Compound	Symmetry	Case	Method	Bulk modulus [GPa]
trigonal TaMo2S5Te	No. 156	-	r²SCAN+D3(BJ)	57
TiVPt14	Imm2	-	SevenNet-0 (machine-learned potential)	248
Ta7Au6	R-3m	-	PET-OMAD-S (machine-learned potential)	214
orthorhombic MnFeCo6	No. 65	-	PET-OMat-S (machine-learned potential)	63
HfZrZn12In2	I4/mmm	on the lattice of HfZrPd12In2	r²SCAN	105
monoclinic Sc3Ni4Zn2	No. 12	lattice fixed to that of Sc3Pd4Zn2	PET-OMat-S (machine-learned potential)	42
Fe3Ni	R-3m	-	MACE-MPA-0 (machine-learned potential)	186
monoclinic CaBiTe2Br	No. 12	-	MACE-MPA-0 (machine-learned potential)	17